Sc3Ag2Zn (space group P-3m1) by DFT (r2SCAN) → bulk modulus 87 GPa
monoclinic Ti5VN6 (space group C2/m, No. 12) by DFT (r2SCAN) → bulk modulus 286 GPa
orthorhombic IrCuB (space group Fdd2, No. 43) by DFT (r2SCAN) → bulk modulus 202 GPa
orthorhombic NbPdGe (space group Pnma, No. 62) by DFT (r2SCAN) → bulk modulus 188 GPa
monoclinic CaYV2O6 (space group P2_1, No. 4) by r²SCAN+U → bulk modulus 187 GPa
orthorhombic Mg6Ga5Sn (space group Immm, No. 71) by DFT (r2SCAN) → bulk modulus 53 GPa
h-lithium manganese borate by r²SCAN+U → bulk modulus 103 GPa
tetragonal Y2Pd3AgSn4 (space group P-4m2, No. 115) by DFT (r2SCAN) → bulk modulus 99 GPa
monoclinic Sr2LaMoO6 (space group C2/m, No. 12) by r²SCAN+U → bulk modulus 129 GPa
tetragonal Ba3Zn2 (space group P4/mmm, No. 123) by DFT (r2SCAN) → bulk modulus 17 GPa
rhombohedral Ba6AuIn (space group R-3, No. 148) by DFT (r2SCAN) → bulk modulus 11 GPa
Zr2Al3 (space group P4/m) by DFT (r2SCAN) → bulk modulus 107 GPa
monoclinic Ba2MgGa2P4 (space group C2/m, No. 12) by DFT (r2SCAN) → bulk modulus 53 GPa
triclinic C12H9ClFNO3 (space group P-1, No. 2) by r²SCAN+rVV10 → bulk modulus 15 GPa
TiSnS3 (space group P21/m) by r²SCAN+rVV10 → bulk modulus 37 GPa
tetragonal Ba2CaAg3Sb4 (space group P-4m2, No. 115) by r²SCAN+rVV10 → bulk modulus 51 GPa
monoclinic La3Au2Ga4 (space group C2/m, No. 12) by DFT (r2SCAN) → bulk modulus 74 GPa
rhombohedral BaNiGa2 (space group R-3m, No. 166) by DFT (r2SCAN) → bulk modulus 60 GPa
tetragonal La4Mg3Ga (space group P4/mmm, No. 123) by DFT (r2SCAN) → bulk modulus 37 GPa
LaRh2Ge2 (space group P4/nmm) by DFT (r2SCAN) → bulk modulus 140 GPa
monoclinic BaNb2N4 (space group Cc, No. 9) by DFT (r2SCAN) → bulk modulus 36 GPa
trigonal W2C (ditungsten carbide) (space group P-31m, No. 162) by DFT (r2SCAN) → bulk modulus 354 GPa
tetragonal Nb5Rh4Ir (space group P4/mmm, No. 123) by DFT (r2SCAN) → bulk modulus 244 GPa
orthorhombic Ca5Bi (space group Cmmm, No. 65) by DFT (r2SCAN) → bulk modulus 23 GPa
tetragonal Sc4Ni3Zn (space group P4/mmm, No. 123) by DFT (r2SCAN) → bulk modulus 107 GPa
monoclinic Sb2O5 (antimony(V) oxide) (space group C2/c, No. 15) by DFT (r2SCAN) → bulk modulus 151 GPa
monoclinic Hg3UTe2Cl6 (space group P2_1/c, No. 14) by r²SCAN+rVV10 → bulk modulus 20 GPa
orthorhombic ErSi2 (erbium disilicide) (space group Cmcm, No. 63) by DFT (r2SCAN) → bulk modulus 91 GPa
monoclinic Rb2Cu(SO4)2·6H2O (space group P2_1/c, No. 14) by DFT (r2SCAN) → bulk modulus 27 GPa
tetragonal Y2IrZnC (space group P4/mmm, No. 123) by DFT (r2SCAN) → bulk modulus 119 GPa
monoclinic Ce2Rh2Ga (space group C2/c, No. 15) by DFT (r2SCAN) → bulk modulus 86 GPa
hexagonal Sc4Ni2Al (space group P6_3/mmc, No. 194) by DFT (r2SCAN) → bulk modulus 88 GPa